Computed values

Experimentally, PbTiO3 (P4mm) has a refractive index of 2.6977 (at 589 nm). QSGW predicts that tetragonal PbTiO3 (P4mm) has an onset energy of strong light absorption (abs. coeff. 10/μm) of 5.672 eV, a reflectance R at λ = 589 nm of 15.17 %, a 589 nm refractive index of 2.276, a 589 nm extinction coefficient of 0.000, a 193 nm refractive index of 3.259 and a 193 nm extinction coefficient of 0.898.